Computed values

Calculations on N on O's site next to a vacancy of O in MgO (Fm-3m) (charge 0, spin 1/2, about C2v symmetry, nucleus: Mg with 5 O at 2.02 to 2.10 Å, 3.12 Å from the atom with the most spin, mean of 2 alike) with r2SCAN on HSE06 geometries yield a CQ(²⁵Mg) of 5.77 MHz and a net unpaired spin inside the atomic Voronoi polyhedron of 0.122 electrons.